First-principles data

Formula, Case, Functional, Remark, Log10 of the uptake rate on H-terminated Si over that on SiO2 (400 °C), Log10 of the uptake rate on H-terminated Si over that on SiO2 (500 °C), Log10 of the uptake rate on H-terminated Si over that on SiO2 (600 °C)
"Si(100)-(2×1), with one H on each dimer atom versus amorphous SiO2 with 4.1 OH per nm²", "initial uptake of GeH4 with no inhibitor, precursor at 10 Pa", transition-state theory on HSE06-D3(BJ)//r²SCAN+rVV10 (no better than guessing on published processes), "r2SCAN+rVV10 missed its lab check on sticking probabilities; first steps on ideal surfaces, not a film's selectivity; one patch of a glass that a learned potential made; the reference surface relaxed to a lower form; the slab has a lower form; this approach missed its lab check on selectivity", -3.0, -2.4, -2.0